DFT results

We ran r2SCAN meta-GGA on VWMo3 (space group Cmcm) and found that its bulk modulus is 267 GPa.
We ran r2SCAN meta-GGA on Mg6Ga5Ge (space group Cmmm) and found that its interband ε2 (3 eV) is 17 and its interband ε2 (5 eV) is 2.5.
When orthorhombic Nb2Co3Ni3 (space group Pmmm) is calculated with r2SCAN meta-GGA, the interband ε2 (0.5 eV) is 22, the interband ε2 (0.75 eV) is 29, the interband ε2 (1 eV) is 36, the interband ε2 (1.25 eV) is 46, the interband ε2 (1.5 eV) is 54 and the interband ε2 (2 eV) is 49.
When orthorhombic Nb6VAu (space group Cmmm) is calculated with r2SCAN meta-GGA, the interband ε2 (3 eV) is 17 and the interband ε2 (5 eV) is 12.
When cubic Rb3IrH6 (space group Fm-3m) is calculated with r2SCAN meta-GGA, the bulk modulus is 27 GPa.
We ran r²SCAN+rVV10 on antimony-121 Mössbauer spectra of monoclinic K3PuSb2Se6 (space group C2/m) and found that its isomer shift against InSb (Sb) is -8.37 mm/s, its quadrupole coupling (Sb) is 0.78 mm/s, its field gradient Vzz (Sb) is -1.77 ×10²¹ V/m² and its field gradient's asymmetry (Sb) is 0.06.
When tetragonal LiCd2GaSe4 (space group I-4) is calculated with r²SCAN+rVV10 shifted to the HSE06 gap, the calculated onset above band gap is 0.03 eV, the onset of direct absorption at 10 per μm is 3.41 eV, the direct absorption at 589 nm is 0.00 per μm and the efficiency of an ideal solar cell 0.5 μm thick by direct absorption is 15.6 %.
When tetragonal Sr5Ca4 (space group I4/mmm) is calculated with r2SCAN meta-GGA, the mean Bader charge (Sr) is 0.57 e and the mean Bader charge (Ca) is -0.68 e.
When monoclinic Cs4AmO4 (space group C2/m) is calculated with r2SCAN meta-GGA, the other spins edge below the valence band top is 1.84 eV and the other spins edge above the conduction band bottom is 0.45 eV.
We ran r2SCAN meta-GGA on Zn(OH)2 (space group P212121) and found that its elastic constant (C11) is 58.0 GPa, its elastic constant (C12) is 30.1 GPa, its elastic constant (C13) is 33.9 GPa, its elastic constant (C22) is 77.8 GPa, its elastic constant (C23) is 41.9 GPa and its elastic constant (C33) is 53.9 GPa.
When monoclinic Li2Tl2NpS4 (space group C2/m) is calculated with r2SCAN meta-GGA, the energy above hull is 24 meV/atom, the cohesive energy is 3.91 eV/atom, the density is 6.21 g/cm³ and the formation energy with spin-orbit coupling is -1.256 eV/atom.
We ran r2SCAN meta-GGA on orthorhombic CoNi5Ga6 (space group Immm) and found that its plasma frequency is 5.23 eV, its rms Fermi velocity is 5.81 ×10⁵ m/s, its resistivity times mean free path is 11.1 ×10⁻¹⁶ Ω m², its lowest plasma frequency is 4.58 eV, its highest plasma frequency is 5.61 eV and its resistivity times mean free path along best axis is 9.82 ×10⁻¹⁶ Ω m².